Calculated properties

Ag2GeF6 in P21/c; r²SCAN (remark: without LO-TO splitting); maximum zone-center phonon frequency (no LO-TO splitting): 610 cm-1